Calculations on an N vacancy near the interface of Si3N4 on the polar faces of GaN (1.4 Å into the amorphous Si3N4 from interface 2, the N face, (000-1), of GaN against Si3N4) with HISS (remark: one site in one model; a metastable level in HSE06; the same calculation in HSE06 missed its lab check) yield a transition level above valence band of GaN (+1/0) of 3.65 eV and a transition level above valence band of GaN (0/-1) of 2.58 eV.
With HISS, we obtain for a near-interface H interstitial at Al2SiO5 on GaN(0001) (0.3 Å into the GaN from interface 2, the N face, (000-1), of GaN against Al2SiO5, bonded to 1 N at charge +1, bonded to 1 Si at charge -1) (remark: one site in one model; the same calculation in HSE06 missed its lab check) a transition level above valence band of GaN (+1/-1) of 3.40 eV.
With HISS, we obtain for an Al vacancy near the interface of pseudomorphic Al0.25Ga0.75N on GaN(0001) (1.0 Å into the Al0.25Ga0.75N from interface 2, the N face, (000-1), of GaN against Al0.25Ga0.75N, at a site bonded to 4 N) (remark: one site in one model; the same calculation in HSE06 missed its lab check) a transition level above valence band of GaN (0/-1) of 1.61 eV, a transition level above valence band of GaN (-1/-2) of 2.21 eV and a transition level above valence band of GaN (-2/-3) of 2.64 eV.
With HSE06 hybrid DFT, we obtain for an O vacancy near the interface of HfO2 on GaN(0001) (2.1 Å into the amorphous HfO2 from interface 2, the N face, (000-1), of GaN against HfO2, at a site bonded to 3 Hf) (remark: one site in one model; this method missed its lab check) a transition level above valence band of GaN (+1/0) of 2.88 eV, a transition level below conduction band of GaN (+1/0) of 0.33 eV, a transition level above valence band of amorphous HfO2 (+1/0) of 3.67 eV and a transition level below conduction band of amorphous HfO2 (+1/0) of 1.88 eV.
Calculations on a vacant N site near the interface of SiO2 on both polar faces of GaN (5.9 Å into the GaN from interface 2, the N face, (000-1), of GaN against SiO2, at a site bonded to 4 Ga) with TASK (remark: one site in one model; one charge is only metastable; the same calculation in HSE06 missed its lab check) yield a transition level above valence band of GaN (+2/+1) of -0.05 eV.
Calculations on the N-decorated V_O near the interface between Al2O3 and GaN(0001) (1.1 Å into the amorphous Al2O3 from interface 2, the N face, (000-1), of GaN against Al2O3) with r2SCAN meta-GGA (remark: one site in one model; one charge is only metastable; the same calculation in HSE06 missed its lab check) yield a transition level above valence band of GaN (+1/0) of -0.13 eV.
Calculations on Ga-vacancy defect near the interface of a pseudomorphically strained Al0.5Ga0.5N epilayer on GaN(0001) (1.0 Å into the Al0.5Ga0.5N from interface 2, the N face, (000-1), of GaN against Al0.5Ga0.5N, at a site bonded to 4 N) with HSE06 hybrid DFT (remark: one site in one model; one charge is only metastable; the defect moves or rebonds away from this site; this method missed its lab check) yield a transition level above valence band of GaN (+4/+3) of -0.04 eV, a transition level below conduction band of GaN (+4/+3) of 3.25 eV, a transition level above valence band of Al0.5Ga0.5N (+4/+3) of 0.32 eV and a transition level below conduction band of Al0.5Ga0.5N (+4/+3) of 3.82 eV.